We ran LDA on W<sub>2</sub>Rh<sub>3</sub>Zn (space group #123) and found that its cell volume per atom is 13.8 Å³/atom.

When NbRhNi<sub>4</sub> (space group #216) is calculated with PET-OMat-S (machine-learned potential), the longitudinal acoustic velocity (polycrystalline average) is 6.069 km s⁻¹, the transverse wave speed c<sub>T</sub> in a polycrystalline solid is 3.278 km s⁻¹ and the Debye temperature derived from elastic moduli is 471.8 K.

When AgSnSb (space group #216) (+1.5% uniaxial strain along [001]) is calculated with HSE, the ΔE vs. the undeformed cell is 0.928 meV/atom and the uniaxial tensile stress (negative in compression) is 0.738 GPa.

We ran HSE on Y4Te3S4 (space group C2/m) (+3.6% shear strain between [100] and [010]) and found that its computed lowest direct bandgap is 2.193 eV.

When ordered Sr<sub>0.5</sub>Ca<sub>0.5</sub>Mg<sub>2</sub>AlSn (space group #38) is calculated with BEEF-vdW, the average DOS within approximately ±0.2 eV of the Fermi level is 0.285 states/eV per atom.

We ran r²SCAN on Sc2AsSe (space group P4/mmm) and found that its elastic constant C<sub>13</sub> is 29.57 GPa, its elastic constant C<sub>33</sub> is 216.9 GPa, its elastic constant C<sub>44</sub> is 46.55 GPa, its VRH Poisson's ratio is 0.229, its longitudinal acoustic velocity (polycrystalline average) is 5.892 km s⁻¹ and its transverse wave speed c<sub>T</sub> in a polycrystalline solid is 3.494 km s⁻¹.

When GaAl<sub>6</sub>N<sub>3</sub>As<sub>4</sub> (space group #160) is calculated with HISS, the computed energy band gap is 0.00 eV.

When ScTlGeF<sub>6</sub> (space group #149) is calculated with LDA, the heat of formation is -2.93 eV/atom.